r2SCAN run on Al₃Sc (Pm3̄m, no. 221), solute Nb atoms, element-rich limits at μi = μi(pure element) or where a vacancy formation energy reaches zero, other compounds neglected (remark: this method missed its lab check; this route is in doubt) finished: activation energy for Al-vacancy-mediated diffusion at equilibrium under Al-rich conditions, referenced to the most stable site = 5.09 eV, Q (V_Al mechanism, equilibrium, Sc-rich, from the most stable site) = 2.11 eV